{"compound": "gas-phase dissociative electron attachment e⁻ + ZnEtBr → ZnEt + Br⁻", "method": "CCSD(T)//ωB97X-D3(BJ)", "remark": "not checked against measurements", "thermodynamic threshold (T = 0 K) [eV]": 0.87}